When KLa2F7 in Cmmm is calculated with GGA-PBEsol, the calculated band gap is 6.09 eV.